Calculated properties

With PBE, we obtain for AlY3F12 [Im-3m] (remark: doubtful: the cell and its end members may not have kept one structure) a ΔH_mix relative to YF3 (Pm-3m) and AlF3 (Pm-3m) of 52.84 meV atom⁻¹.